crystal, symmetry, case, theory, remark, E_vac − E_F [eV]
MnZrGe, -, "film, in (001) orientation,, around 14 Å in thickness, indices relative to the ordered structure's axes", r2SCAN meta-GGA, doubtful, 3.16
NiAu4Cu5, P4/mmm, "(110) surface, 7.9 Å film", HSE06 hybrid DFT, -, 4.75
Fe3RuTi4(110) surface, No. 123, 6.3 Å thick, r2SCAN meta-GGA, doubtful, 4.59
MoTaSe4, No. 51, "2D sheet, 3L", vdW-DF2, -, 5.90
HfLa4As5(100) surface, No. 79, 9.4 Å thick, DFT (PBEsol), -, 3.22
Pt2GeSi2(100) surface, No. 11, 11.9 Å thick, v2-sregTM, -, 4.69
Ta2RuPt, I4/mmm, "(100) surface, 4.0 Å film", r2SCAN meta-GGA, -, 4.26
AgF (silver fluoride), No. 194, "(10-10) surface, 10.6 Å thick", DFT-LDA, -, 5.77
Zn2Ir3Fe(010) surface, No. 65, 12.7 Å thick, r2SCAN meta-GGA, -, 5.06
SnCo2Zr2(100) surface, No. 65, 3.9 Å thick, v2-sregTM, -, 3.90
GaZr2(10-10) surface, No. 194, 16.7 Å thick, HSE06 hybrid DFT, -, 3.70
Ni2Co2GeSi3(110) surface, No. 42, 6.6 Å thick, r2SCAN meta-GGA, doubtful, 4.85
Ir2Nb(001) surface, No. 141, 18.0 Å thick, DFT-LDA, -, 5.15
Ni3Nb(10-10) surface, No. 194, 8.8 Å thick, MS-PBEl, -, 4.35
SnCdSeTe, No. 160, "2D sheet, 4L", r2SCAN+rVV10, doubtful, 4.51
Sn2GaSb(110) surface, No. 122, 6.7 Å thick, optB88-vdW, -, 4.44
Np, P4/nmm, "(100) surface, 11.4 Å film", HSE06 hybrid DFT, -, 3.61
AlMo5Nb6(001) surface, No. 71, 20.3 Å thick, r2SCAN+SOC, -, 4.77
WNi2, -, "(110) film, about 11 Å thick ({111} on the underlying cubic axes), with Co for the outermost Ni", r2SCAN meta-GGA, doubtful, 5.14
WRh3, Pmmn, "(100) surface, 6.5 Å film", r2SCAN meta-GGA, -, 5.15
Sn4Au, -, "film, in (010) orientation,, ≈12 Å thick, Sn → Sb substitution at the outermost Sn sites", DFT (PBEsol), -, 4.44
NbTi2CN2(110) surface, No. 107, 8.6 Å thick, DFT (PBEsol), -, 3.17
Al6CuNiPt2(11-20) surface, No. 156, 6.2 Å thick, HSE06 hybrid DFT, -, 4.73
RhCaGeSi2(100) surface, No. 107, 4.2 Å thick, DFT (PBEsol), -, 4.32
Ru5VTa2(100) surface, No. 55, 13.3 Å thick, optB88-vdW, -, 4.38
InCu2SeS2(010) surface, No. 9, 17.4 Å thick, DFT-LDA, -, 5.65
NiCo4Fe5(101) surface, No. 83, 10.3 Å thick, HSE06 hybrid DFT, -, 3.97
In2Ag2Au3(001) surface, No. 2, 6.6 Å thick, DFT (PBEsol), -, 3.97
Sn2InLa6(10-10) surface, No. 189, 15.0 Å thick, DFT-LDA, -, 2.87
Ba3Pd2Ga2, Immm, "(100) surface, 8.7 Å film", r2SCAN+SOC, -, 2.60
orthorhombic iron disulfide(100) surface, -, 6.6 Å thick, DFT (PBEsol), -, 4.85
In2NiCa(001) surface, No. 63, 3.8 Å thick, DFT (PBEsol), -, 3.79